DFT results

La2MgPd4P3 in P-4m2 was studied in DFT-r2SCAN, where its 5d-projected electron count per La site in the occupied bands equals 2.2, its mean energy of the filled lanthanum 5d states measured from the Fermi level equals -2.75 eV, its 4f-projected electron count per La site in the occupied bands equals 0.2, its mean energy of the filled lanthanum 4f states measured from the Fermi level equals -2.18 eV, its 4d-projected electron count per Pd site in the occupied bands equals 9.3 and its mean energy of the filled palladium 4d states measured from the Fermi level equals -3.57 eV.

Ti₃TaGa₂C₂ in P3m1 was studied in DFT-r2SCAN, where its G-modulus equals 122 GPa, its modulus of elasticity in tension equals 295 GPa, its Poisson ratio equals 0.20, its density equals 7.39 g/cc, its bulk modulus of elasticity equals 166 GPa and its elastic anisotropy (universal index) equals 0.05.

Within DFT-r2SCAN, MnPt3Sb8 in R-3 is found to have an electronic DOS at the Fermi energy of 0.17 per eV per atom.

Within DFT-HSE06, ThOs4P12 in Im-3 is found to have a computed lowest direct bandgap of 1.23 eV, a computed energy gap including spin-orbit interaction of 0.73 eV and a computed direct band gap with SOC of 1.02 eV.